According to r2SCAN meta-GGA, Sr₃In₈ in Immm, #71 has an energy width ΔE of the hyperbolic window of 0.00 eV and an average interband ε₂ between 800 and 2500 nm of 25. According to r2SCAN meta-GGA, Ca3AuGa3Sn2 in P-62m has an energy width ΔE of the hyperbolic window of 0.02 eV and an average interband ε₂ between 800 and 2500 nm of 32. According to r2SCAN meta-GGA, BaNi₄Sb₂ in R3̄m, #166 has an energy width ΔE of the hyperbolic window of 0.00 eV and an average interband ε₂ between 800 and 2500 nm of 30. At the r2SCAN meta-GGA level, CaRhAuSi₂ in I4̄m2, #119 shows an energy width ΔE of the hyperbolic window of 0.00 eV and an average interband ε₂ between 800 and 2500 nm of 35. At the r2SCAN meta-GGA level, La₆CuZn₅ in Immm, #71 shows an energy width ΔE of the hyperbolic window of 0.00 eV and an average interband ε₂ between 800 and 2500 nm of 29. At the r2SCAN meta-GGA level, CaPd₄Zn₈ in I4/mmm, #139 shows an energy width ΔE of the hyperbolic window of 0.00 eV and an average interband ε₂ between 800 and 2500 nm of 29. At the r2SCAN meta-GGA level, NbPd₂Zn in P4/mmm, #123 shows an energy width ΔE of the hyperbolic window of 0.00 eV and an average interband ε₂ between 800 and 2500 nm of 37. According to r2SCAN meta-GGA, Ba₂Pd₃ZnGe₄ in P4̄m2, #115 has an energy width ΔE of the hyperbolic window of 0.00 eV and an average interband ε₂ between 800 and 2500 nm of 32. According to r2SCAN meta-GGA, CuAgZn in C2/m, #12 has an energy width ΔE of the hyperbolic window of 0.00 eV and an average interband ε₂ between 800 and 2500 nm of 13. At the r2SCAN+rVV10 level, BaAgBi₃ in Pmn2₁, #31 shows an energy width ΔE of the hyperbolic window of 0.00 eV and an average interband ε₂ between 800 and 2500 nm of 36. At the r2SCAN meta-GGA level, Sr₂NiZn₄Ga₃ in P4̄m2, #115 shows an energy width ΔE of the hyperbolic window of 0.00 eV and an average interband ε₂ between 800 and 2500 nm of 38. At the r2SCAN meta-GGA level, Sr₂NiZn₇ in P4̄m2, #115 shows an energy width ΔE of the hyperbolic window of 0.00 eV and an average interband ε₂ between 800 and 2500 nm of 39. According to r2SCAN meta-GGA, LaSi₃ in P6₃/mmc, #194 has an energy width ΔE of the hyperbolic window of 0.00 eV and an average interband ε₂ between 800 and 2500 nm of 28. According to r2SCAN meta-GGA, Nb₂Rh₉Zn in P4/mmm, #123 has an energy width ΔE of the hyperbolic window of 0.00 eV and an average interband ε₂ between 800 and 2500 nm of 56. According to r2SCAN meta-GGA, In₅Ga₂ in P4/mbm, #127 has an energy width ΔE of the hyperbolic window of 0.00 eV and an average interband ε₂ between 800 and 2500 nm of 96. At the r2SCAN meta-GGA level, Y4Ru3Au in P4/mmm shows an energy width ΔE of the hyperbolic window of 0.00 eV and an average interband ε₂ between 800 and 2500 nm of 36. According to r2SCAN meta-GGA, Mg₂Zr₂CuAgAu₂ in P4̄m2, #115 has an energy width ΔE of the hyperbolic window of 0.00 eV and an average interband ε₂ between 800 and 2500 nm of 35. According to r2SCAN meta-GGA, RhAu₄ in I4/m, #87 has an energy width ΔE of the hyperbolic window of 0.00 eV and an average interband ε₂ between 800 and 2500 nm of 29. According to r2SCAN meta-GGA, Ba₂SrAu₆ in P6/mmm, #191 has an energy width ΔE of the hyperbolic window of 0.00 eV and an average interband ε₂ between 800 and 2500 nm of 13. According to r2SCAN meta-GGA, BaPd₂Ge in R3̄m, #166 has an energy width ΔE of the hyperbolic window of 0.93 eV and an average interband ε₂ between 800 and 2500 nm of 6.0. According to r2SCAN meta-GGA, Ca₃MgZn₃ in P2₁/m, #11 has an energy width ΔE of the hyperbolic window of 0.00 eV and an average interband ε₂ between 800 and 2500 nm of 36. At the r2SCAN meta-GGA level, La2Mg6Ag in C2/m shows an energy width ΔE of the hyperbolic window of 0.00 eV and an average interband ε₂ between 800 and 2500 nm of 42. According to r2SCAN meta-GGA, Sc₃NiRh in P2₁/m, #11 has an energy width ΔE of the hyperbolic window of 0.00 eV and an average interband ε₂ between 800 and 2500 nm of 39. At the r2SCAN meta-GGA level, Sc6PtSb2 in P-62m shows an energy width ΔE of the hyperbolic window of 0.00 eV and an average interband ε₂ between 800 and 2500 nm of 28. According to r2SCAN meta-GGA, Sr₃Ag₁₁ in Immm, #71 has an energy width ΔE of the hyperbolic window of 0.00 eV and an average interband ε₂ between 800 and 2500 nm of 37. According to r2SCAN meta-GGA, La2AgAu in Pmc21 has an energy width ΔE of the hyperbolic window of 0.00 eV and an average interband ε₂ between 800 and 2500 nm of 44. At the r2SCAN meta-GGA level, NdAuGe in P63mc shows an energy width ΔE of the hyperbolic window of 0.00 eV and an average interband ε₂ between 800 and 2500 nm of 23. According to r2SCAN meta-GGA, Mg3RhAu2In3 in P-62m has an energy width ΔE of the hyperbolic window of 0.00 eV and an average interband ε₂ between 800 and 2500 nm of 45. According to r2SCAN meta-GGA, Zr4CSe5 in C2/m has an energy width ΔE of the hyperbolic window of 0.24 eV and an average interband ε₂ between 800 and 2500 nm of 5.4. At the r2SCAN meta-GGA level, Y₅AgAl₄ in P4/mmm, #123 shows an energy width ΔE of the hyperbolic window of 0.00 eV and an average interband ε₂ between 800 and 2500 nm of 28. According to r2SCAN meta-GGA, ordered ZrAs₀.₂₅P₀.₇₅ in R3̄m, #166 has an energy width ΔE of the hyperbolic window of 0.00 eV and an average interband ε₂ between 800 and 2500 nm of 30. According to r2SCAN meta-GGA, ScMgIr₂Ga₂ in P3̄m1, #164 has an energy width ΔE of the hyperbolic window of 0.00 eV and an average interband ε₂ between 800 and 2500 nm of 31.